| crystal | symmetry | system | method | result |
|---|---|---|---|---|
| HfRh$_{5}$Y$_{4}$ | P4/mmm | +1.5% strain along the [001] axis, no transverse cell relaxation | HLE17 | density of states within about 0.2 eV of the Fermi level 0.509 states/eV per atom |
| Hf$_{3}$V | Cmcm | - | r2SCAN meta-GGA | density 12.16 g/cm³; mean distance to the nearest neighbour 2.788 Å; lattice constant a 9.735 Å; lattice constant b 9.938 Å; lattice constant c 3.312 Å; mean distance from the Hf site to its 14 nearest neighbours 3.205 Å |